Simulation summary

Compound	System	Functional	Remark	Result
polar Pca2₁ phase of ZrO$_2$ with 12.5 cat.% B and compensating vacancies on 3.12% of O sites	fully relaxed, one Zr$_{28}$B$_4$O$_{62}$ special quasirandom structure (SQS), single-domain, x_1 along the long axis and x_3 along P, with P referenced to fluorite	DFT (LDA)	not checked against measurements; the polar phase is strongly distorted	d33 piezoelectric coefficient -1.9 pm/V; d31 piezoelectric coefficient 0.3 pm/V; d32 piezoelectric coefficient -1.0 pm/V; d15 piezoelectric coefficient -0.2 pm/V; d24 piezoelectric coefficient 9.8 pm/V; thin-film piezoelectric coefficient d33,f along c, substrate-clamped -2.09 pm/V
polar Pca2₁ HfO$_2$ with cation-site fractions of 3.12% In and 3.12% Nb	fully relaxed, one Hf$_{30}$InNbO$_{64}$ special quasirandom structure (SQS), single-domain, x_1 along the long axis and x_3 along P, with P referenced to fluorite	hybrid DFT (HSE06)	not checked against measurements	d33 piezoelectric coefficient -1.6 pm/V; d31 piezoelectric coefficient -4.9 pm/V; d32 piezoelectric coefficient -1.4 pm/V; d15 piezoelectric coefficient -3.9 pm/V; d24 piezoelectric coefficient 5.6 pm/V; thin-film piezoelectric coefficient d33,f along c, substrate-clamped -3.27 pm/V
polar Pca2₁ phase of HfO$_2$ with 6.25 cat.% Ba and compensating vacancies on 3.12% of O sites	fully relaxed, one Hf$_{30}$Ba$_2$O$_{62}$ special quasirandom structure (SQS), single-domain, x_1 along the long axis and x_3 along P, with P referenced to fluorite	DFT (r2SCAN)	not checked against measurements	d33 piezoelectric coefficient -1.8 pm/V; d31 piezoelectric coefficient -3.9 pm/V; d32 piezoelectric coefficient -3.6 pm/V; d15 piezoelectric coefficient -6.0 pm/V; d24 piezoelectric coefficient 4.3 pm/V; thin-film piezoelectric coefficient d33,f along c, substrate-clamped -3.96 pm/V
wurtzite GaN with Mg on 6.25% of the cation sites and W on 2.08% of the cation sites	stress-free, one quasi-random Ga44Mg3WN48 cell, single domain	DFT (PBEsol)	the same calculation in r2SCAN+rVV10 missed its lab check	d33 piezoelectric coefficient 3.3 pm/V; d31 piezoelectric coefficient -1.7 pm/V; d15 piezoelectric coefficient -3.3 pm/V; thin-film piezoelectric coefficient d33,f along c, substrate-clamped 2.42 pm/V